DFT results

BeZnTe₂ (space group I4̄2d, No. 122), B incorporated on the Zn sublattice, 1 of 8 replaced / r2SCAN / lattice constant a 5.875 Å / lattice constant c 11.56 Å / mean distance from the doped site to its 4 nearest neighbours 2.446 Å / change in volume per atom -1.891 %
HfSe (space group I4₁md, No. 109) / mBEEF / computed gap between filled and empty levels 0.093 eV
MgZrPtAg (space group F-43m), Ta substituting for Zr, 1 in 8 / PET-OMat-S (machine-learned potential) / substitution energy 1.28 eV
RbCrCl₃ (space group C2/c, No. 15), Bi incorporated on the Cr sublattice (site 2 of 2), 1 of 8 replaced / HSE06 (remark: not the ground state) / lattice constant a 12.49 Å / lattice constant b 7.148 Å / lattice constant c 13.50 Å / mean distance from the doped site to its 4 nearest neighbours 2.742 Å / change in volume per atom 4.355 %